Calculated properties

With r2SCAN+rVV10, we obtain for WCl5 adsorbed on Si0.5Ge0.5(100) with OH on the Si and H on the Ge of each dimer, on alternate sides of the row (non-dissociative adsorption, θ = 0.82 nm⁻²) (remark: the gap nearly closes, so it's sensitive to the cell and method; one random arrangement of the alloy) a closest bonding distance of adsorbate W to surface O of 2.14 Å, a d_min(H···Cl) for O-H···Cl hydrogen bonds donated by the surface of 2.38 Å and a largest-magnitude change in W-Cl bond length on adsorption (signed) of 0.114 Å.